Q: What does r2SCAN+rVV10 give for tetragonal Fr₂SbI₅ [No. 107]?
A: The Sb–I nearest-neighbor distance is 2.74 angstrom and the Fr–I nearest-neighbor distance is 4.05 angstrom.

Task: estimate the r2SCAN+U result for olivine-type LiCoPO₄.
Answer: 44 component of the elastic stiffness tensor in Voigt notation 46.3 GPa, 55 component of the elastic stiffness tensor in Voigt notation 55.1 GPa and 66 component of the elastic stiffness tensor in Voigt notation 54.4 GPa

Task: estimate the r2SCAN+rVV10 result for Al2Si2O5(OH)4 [Cc].
Answer: ⟨q_Bader⟩(Al) 2.60 e, ⟨q_Bader⟩(H) 0.61 e, ⟨q_Bader⟩(Si) 3.34 e and ⟨q_Bader⟩(O) -1.59 e

Q: What does r2SCAN+rVV10 give for monoclinic YGa₃Br₆ [No. 14]?
A: The Y–Br nearest-neighbor distance is 2.79 angstrom and the Ga–Br nearest-neighbor distance is 2.90 angstrom.

Task: estimate the r2SCAN+rVV10 result for Cs2USb2S6 [C2/m].
Answer: U–S nearest-neighbor distance 2.41 angstrom, Sb–S nearest-neighbor distance 2.42 angstrom and Cs–S nearest-neighbor distance 3.47 angstrom

Q: What does r2SCAN+rVV10 give for hexagonal KPbP [No. 186]?
A: The mean K Bader volume is 22.6 Å³, the mean Pb Bader volume is 36.6 Å³ and the mean P Bader volume is 32.5 Å³.

Task: estimate the r2SCAN+U shifted to the HSE06 gap result for KNi(SO4)2 [P-3].
Answer: static refractive index n(0) 2.35, clamped-ion dielectric permittivity ε(∞) 5.55, zero-frequency electronic birefringence Δn(0) 0.958, birefringence Δn at 589 nm 1.355, photon energy at which the direct absorption coefficient reaches 1 μm⁻¹ 1.24 eV and calculated offset of the absorption onset above the band gap 0.09 eV

Task: estimate the DFT (r2SCAN) result for PdAuGa4 [P4/mmm].
Answer: partial DOS of Pd 4d states at EF per eV and Pd atom 0.16, partial DOS of Au 5d states at EF per eV and Au atom 0.089, partial DOS of Ga 4s states at EF per eV and Ga atom 0.11 and partial DOS of Ga 4p states at EF per eV and Ga atom 0.32

Q: What does r2SCAN+U give for GdFeTeO6 [P-31c]?
A: The Te-site Vzz is 1.72 ×10²¹ V/m², the Te quadrupolar asymmetry parameter ηQ is 0.02, the O-site Vzz is 9.65 ×10²¹ V/m², the O quadrupolar asymmetry parameter ηQ is 0.56, the modulus of the oxygen nuclear quadrupole coupling e²Qq/h is 5.98 MHz and the highest O NQR frequency is 1.70 MHz.

Q: What does DFT (r2SCAN) give for hexagonal Sc₆MoSb₂ [No. 189]?
A: The 11 component of the elastic stiffness tensor in Voigt notation is 140 GPa, the 12 component of the elastic stiffness tensor in Voigt notation is 52.7 GPa, the 13 component of the elastic stiffness tensor in Voigt notation is 49.3 GPa, the 33 component of the elastic stiffness tensor in Voigt notation is 112 GPa and the 44 component of the elastic stiffness tensor in Voigt notation is 58.6 GPa.

Q: What does DFT (r2SCAN) give for tetragonal La₂AgIn₇ [No. 99]?
A: The unscreened free-carrier plasma energy ħω_p is 3.19 eV, the minimum unscreened ħω_p over polarizations is 1.75 eV, the lowest plasmon energy ħω_pl is 11.38 eV, the negative of the ratio of the real to the imaginary part of the permittivity at 633 nm is 0.18, the total solar absorptance of an opaque surface is 35 % and the daylight transmittance of a 10 nm film is 17 %.

Task: estimate the DFT (r2SCAN) result for hexagonal WNiP₂ [No. 194].
Answer: absorption cross section per unit volume of a small sphere in water from 400 to 700 nm 10 μm²/μm³ and absorption cross section per unit volume of a small sphere in water from 700 to 1350 nm 5.5 μm²/μm³

Task: estimate the DFT (r2SCAN) result for V6CrMn [Amm2].
Answer: 3d-projected electron count per V site in the occupied bands 4.0, V 3d-band center vs. EF (occupied states) -1.58 eV, 3d-projected electron count per Cr site in the occupied bands 5.2, Cr 3d-band center vs. EF (occupied states) -1.64 eV, 3d-projected electron count per Mn site in the occupied bands 5.9 and Mn 3d-band center vs. EF (occupied states) -2.03 eV

Task: estimate the DFT (r2SCAN) result for La3Cu4As4O2 [I4/mmm].
Answer: partial DOS of La 5d states at EF per eV and La atom 0.092, partial DOS of La 4f states at EF per eV and La atom 0.064, partial DOS of Cu 3d states at EF per eV and Cu atom 0.15, partial DOS of As 4s states at EF per eV and As atom 0.013, partial DOS of As 4p states at EF per eV and As atom 0.41 and partial DOS of O 2p states at EF per eV and O atom 0.025

Q: What does DFT (r2SCAN) give for cubic Gd₃Co₄Sn₁₃ [No. 223]?
A: The net magnetization is 0.00 μB/atom.

Q: What does r2SCAN+U give for triclinic MgFe₄P₁₂O₃₆ [No. 1]?
A: The 3d-projected electron count per Fe site in the occupied bands is 5.8, the Fe 3d-band center vs. EF (occupied states) is -5.65 eV, the 3p-projected electron count per P site in the occupied bands is 1.0, the P 3p-band center vs. EF (occupied states) is -7.55 eV, the 2p-projected electron count per O site in the occupied bands is 4.8 and the O 2p-band center vs. EF (occupied states) is -5.18 eV.